Q: What does RPBE give for Hf diffusion along the Σ5 (210)[001] symmetric tilt grain boundary in fcc Rh (remark: the same calculation in r2SCAN missed its lab check)?
A: The energy difference between substitutional Hf and the most stable state of Hf there is 0.00 eV, the energy difference between the substitutional Hf–vacancy pair on Rh sites and the most stable state of Hf there is 0.32 eV and the energy of interstitial or interstitialcy Hf above the most favourable Hf configuration there is 0.91 eV.